Computed values

## Ti₄C₃N (Pm3̄m), neutral vacancy on the N sublattice, vs. pure elements, 32 atoms/cell
PBEsol results
defect formation energy: 3.19 eV

## trigonal LiNbO₃, neutral Li-on-Nb antisite, vs. pure elements, 40 atoms/cell
SevenNet-0 (machine-learned potential) results
defect formation energy: 10.90 eV